Simulation summary

| compound | symmetry | system | expt. | theory | result |
|---|---|---|---|---|---|
| tetragonal BeCu2GeSe4 | I-42m | - | - | DFT (r2SCAN) | bulk modulus K 72 GPa |
| Re5B6 | Cmmm | - | - | DFT (r2SCAN) | magnetization M 0.0 μB per atom |
| orthorhombic Yb3SiO(210) | Pnma | - | - | r²SCAN+rVV10 | specific surface energy 1.4 J/m² |
| tetragonal AlScY2Li2P2N8 | P-4 | - | - | PBE0 | computed VBM–CBM gap 4.6 eV |
| hexagonal Ga3Pa | P63/mmc | - | - | DFT (r2SCAN) | bulk modulus K 108 GPa |
| tetragonal GaInAs2 | P-42c | - | - | DFT (r2SCAN) | density 5.45 g/cc; ΔE vs. competing phases 17 meV atom⁻¹; cohesive energy 3.15 eV per atom |
| tetragonal AlCuK2P2 | P-4m2 | - | - | r²SCAN+rVV10 | ΔE_f -0.5 eV per atom |
| triclinic Cs2Zr7Ta2C6Bi4 | P-1 | - | - | DFT (r2SCAN) | magnetization M 0.0 μB per atom |
| hexagonal Be3Al2Si6O18 (beryllium aluminum silicate) | P6/mcc | - | - | DFT (r2SCAN) | magnetization M 0.0 μB per atom |
| tetragonal In2Pr5As4 | I4/mmm | - | - | DFT (r2SCAN) | shear modulus 43 GPa; elastic modulus 107 GPa |
| tetragonal Zn9CuNi12CsAs2 | P4/mmm | - | - | DFT-PBEsol | density 8.17 g/cc; ΔE vs. competing phases 17 meV atom⁻¹; Fermi-level density of states 0.40 per eV per atom |
| MgMo2O7 | P21/c | (001) surface | - | DFT (r2SCAN) | ionization energy 7.6 eV |
| Pb3Hf2O10 | P21/c | - | - | hybrid DFT (HSE06) | computed VBM–CBM gap 1.1 eV |
| monoclinic InGa3B4O12 | P21/c | - | - | r²SCAN+rVV10 | density 5.17 g/cc; ΔE vs. competing phases 15 meV atom⁻¹; cohesive energy 5.93 eV per atom |
| Fe2N | P-1 | - | Fe2N (ζ, Pbcn): saturation moment per atom = 0.033 μB (0 K) | DFT (r2SCAN) | magnetization M 1.0 μB per atom |
| hexagonal MoTiN2 | P63/mmc | - | - | DFT (r2SCAN) | shear modulus 138 GPa; elastic modulus 363 GPa |